DFT results

## RbTlS (P63/mmc, No. 194)
HSEsol results
theoretical band gap E_g: 2.14 eV

## BBi3N (P2, No. 3)
r2SCAN results
magnetization M: 0.00 μB per atom